DFT results

Compound, Space group, Functional, Result
chalcopyrite AgInS2, #122, DFT (r2SCAN), orientationally averaged clamped-ion permittivity 6.60; orientationally averaged static dielectric constant ε(0) 9.8; average polar phonon energy 34 meV; ⟨ħω_ph⟩ 21 meV
Ge2Ta2O7, #36, DFT (r2SCAN), orientationally averaged clamped-ion permittivity 5.30
ThCr2Si2-type BaZn2P2, -, DFT (r2SCAN), orientationally averaged clamped-ion permittivity 10.66
SrSnSe2, #8, r2SCAN+rVV10 and r2SCAN, orientationally averaged clamped-ion permittivity 12.03
GeNb(PO4)3, #161, DFT (r2SCAN), orientationally averaged clamped-ion permittivity 3.11
CdGaSbTe, #160, r2SCAN+rVV10 and r2SCAN, orientationally averaged clamped-ion permittivity 12.17
Ag3AuSe2, #155, DFT (r2SCAN), orientationally averaged clamped-ion permittivity 11.63
NaTb(SO4)2·H2O, #152, DFT (r2SCAN), orientationally averaged clamped-ion permittivity 2.56
BaAg2GeSe3S, #1, r2SCAN+rVV10 and r2SCAN, orientationally averaged clamped-ion permittivity 6.82
Cu2O3, #43, DFT (r2SCAN), orientationally averaged clamped-ion permittivity 14.84
Ag2HgGeTeS3, #8, r2SCAN+rVV10 and r2SCAN, orientationally averaged clamped-ion permittivity 9.04
Cs3As5O9, #157, DFT (r2SCAN), orientationally averaged clamped-ion permittivity 2.90